{"compound": "Co4GeSi", "space_group": "P4/mmm", "method": "AM05", "formation energy from the elements [eV per atom]": -0.09}